compound & symmetry & case & method & remark & result \\
\hline
AsNaZn & #129 & (001) plane strained biaxially by -2.25% & DFT-PBEsol & - & mean atomic volume 19.3 Å³ per atom \\
La3ScP4 & Pm-3m & - & PET-OMAD-S (machine-learned potential) & doubtful: the cell and its end members may not have kept one structure & excess enthalpy over a mechanical mixture of Fm$\bar{3}$m LaP and Fm$\bar{3}$m ScP 103.8 meV per atom \\
D022 VAl3 & I4/mmm & +3% uniaxial strain along [110] & DFT (r2SCAN) & - & average strain perpendicular to the loading direction -0.331 % \\
Cl$_{3}$Cs$_{2}$Rb & #164 & - & HSE06@PBE & - & calculated band-gap energy 6.57 eV \\